Simulation summary

| Formula | Space group | Case | Method | Remark | Density of electronic states g(E) within roughly 0.4 eV on either side of the Fermi level [states/eV per atom] |
|---|---|---|---|---|---|
| NiCuAl2 | P4/mmm | Au substituting for Cu, 12.5% Au | PBEsol | doubtful: the average over energy may be far from the value at the Fermi level itself, and can even change the other way | 0.240 |
| Ti<sub>2</sub>ZrHfN<sub>4</sub> | C2/m, no. 12 | - | PBEsol | - | 0.386 |
| GaBSb<sub>2</sub> | R3m, no. 160 | - | PBE | - | 0.061 |
| Mo<sub>2</sub>Zr | I4<sub>1</sub>/amd, no. 141 | Zr-site Nb (NbZr), -0.8% (001) epitaxial strain, dopant fraction 1/8 | r²SCAN | - | 0.564 |
| Pt | - | - | r²SCAN | - | 1.403 |
| GaB<sub>5</sub>P<sub>3</sub>As<sub>3</sub> | P3m1, no. 156 | B-site Pb (PbB) (site 3 of 5), 1-in-15 replacement | GFN1-xTB (tight binding) | - | 0.075 |
| CdGeBi<sub>2</sub> | P-4m2, no. 115 | Bi-site Sn (SnBi), x_Sn = 12.5% | SCAN | - | 0.398 |
| TaHf<sub>3</sub>C<sub>4</sub> | R-3m, no. 166 | - | SCAN | - | 0.192 |